Calculated properties

TASK predicts that an O vacancy in the near-interface region of crystalline monoclinic ZrO2(001) on amorphous SiO2 (in monoclinic ZrO2, 1.5 Å from interface 1, at a 3-Zr coordinated site) (remark: one site in one model; shallow levels aren't counted; includes a wider rearrangement of the stack) has a lowest-energy charge state with the Fermi level at the valence-band maximum of monoclinic ZrO2 of 2 e and a q_stable (E_F at CBM of m-ZrO2) of -1 e.